Simulation summary

* Mo2Al13 (P-1, No. 2): r2SCAN ρλ figure of merit along the worst transport axis 42.7 ×10⁻¹⁶ Ω m²
* Ti2Pd5Cu (I4/mmm, No. 139): r2SCAN ρλ figure of merit along the worst transport axis 20.4 ×10⁻¹⁶ Ω m²
* SrCu2Sb2 (P4/nmm, No. 129): r2SCAN ρλ figure of merit along the worst transport axis 54.3 ×10⁻¹⁶ Ω m²
* Sr2Pt3AuAs4 (P-4m2, No. 115): r2SCAN ρλ figure of merit along the worst transport axis 45.5 ×10⁻¹⁶ Ω m²
* SrMg3In9 (C2/m, No. 12): r2SCAN ρλ figure of merit along the worst transport axis 15.2 ×10⁻¹⁶ Ω m²
* CeAuCd (P-62m, No. 189): r2SCAN ρλ figure of merit along the worst transport axis 21.5 ×10⁻¹⁶ Ω m², current spin polarisation P -12 %
* Zr5Fe4Rh (P4/mmm, No. 123): r2SCAN ρλ figure of merit along the worst transport axis 31.7 ×10⁻¹⁶ Ω m², current spin polarisation P 35 %
* La2PdGa12 (P4/nbm, No. 125): r2SCAN ρλ figure of merit along the worst transport axis 58.5 ×10⁻¹⁶ Ω m²
* La5Ni2Al (I4/mcm, No. 140): r2SCAN ρλ figure of merit along the worst transport axis 30.8 ×10⁻¹⁶ Ω m², current spin polarisation P 0.0 %
* Sc2Zn3Al3 (Pmmm): r2SCAN ρλ figure of merit along the worst transport axis 16.0 ×10⁻¹⁶ Ω m²
* Ti2SnS4 (C2/m, No. 12): r2SCAN ρλ figure of merit along the worst transport axis 46.4 ×10⁻¹⁶ Ω m²
* VCuZnAl (P4mm): r2SCAN ρλ figure of merit along the worst transport axis 26.0 ×10⁻¹⁶ Ω m²
* TaNiAu (Imm2): r2SCAN ρλ figure of merit along the worst transport axis 22.6 ×10⁻¹⁶ Ω m²
* Sr3Ga3Al (C2/m, No. 12): r2SCAN ρλ figure of merit along the worst transport axis 62.3 ×10⁻¹⁶ Ω m²
* RuRh5Pt2 (I4/mmm, No. 139): r2SCAN ρλ figure of merit along the worst transport axis 6.85 ×10⁻¹⁶ Ω m²
* SrLa2Ga4 (Immm, No. 71): r2SCAN ρλ figure of merit along the worst transport axis 54.2 ×10⁻¹⁶ Ω m²
* Ca2Pd3AuSb4 (P-4m2): r2SCAN ρλ figure of merit along the worst transport axis 30.2 ×10⁻¹⁶ Ω m²
* Au5Zn5Al (P-1): r2SCAN ρλ figure of merit along the worst transport axis 18.9 ×10⁻¹⁶ Ω m²
* LaPtZn2Si (Imm2, No. 44): r2SCAN ρλ figure of merit along the worst transport axis 15.9 ×10⁻¹⁶ Ω m²
* BaMg2AuIn (I4mm, No. 107): r2SCAN ρλ figure of merit along the worst transport axis 18.9 ×10⁻¹⁶ Ω m²
* In8Sb (I4/mmm, No. 139): r2SCAN ρλ figure of merit along the worst transport axis 10.8 ×10⁻¹⁶ Ω m²
* SrPdGaSn (R3m, No. 160): r2SCAN ρλ figure of merit along the worst transport axis 25.8 ×10⁻¹⁶ Ω m²
* Sc4AsTe2S (P2/m): r2SCAN ρλ figure of merit along the worst transport axis 48.1 ×10⁻¹⁶ Ω m²
* SrCoZnGe2 (I-4m2): r2SCAN ρλ figure of merit along the worst transport axis 52.4 ×10⁻¹⁶ Ω m²